Compound  Symmetry  Case  Theory  Remark  Substitution energy E_sub [eV]
V2GaC MAX phase  -  Br_C, 1 out of 8  r2SCAN  -  5.70
Sn2GeSi2  P1  As_Si (site 2 of 4), 1 out of 12  PBEsol  -  0.29
La2PdSi3  P6/mmm  As_Si, 1 out of 12  optB88-vdW  doubtful: it includes the strain energy of another functional's geometry  -0.25
V2Si2O7  Fd-3m  N_O (next to 2 Si), 1 out of 28  PBEsol  -  2.82
TaAu4  C2/m  Cr_Ta, 1 out of 6  r2SCAN  doubtful: it includes the strain energy of another functional's geometry  -1.09
ZrSbSe  C2/m  Mo_Sb, 1 out of 10  r²SCAN+SOC  doubtful: it includes the strain energy of another functional's geometry  3.22
Mg2RuH4  Cmcm  Sr_Mg, 1 out of 16  PBEsol  -  0.25
MgYCu4  F-43m  Pt_Cu, 1 out of 16  MACE-MPA-0 (machine-learned potential)  -  -1.51
Ge8SSe5Te2  Pm  P_Te (site 2 of 2), 1 out of 4  r²SCAN+rVV10  -  0.90
In2Al2PSb3  P1  Ge_Sb (site 2 of 3), 1 out of 12  PET-OMat-S (machine-learned potential)  -  0.57
CuGePSe  R3m  As_Se, 1 out of 13  r²SCAN+SOC  doubtful: it includes the strain energy of another functional's geometry  0.95
RbAgHgSe2  C2/m  Mg_Ag, 1 out of 6  r2SCAN  -  -1.61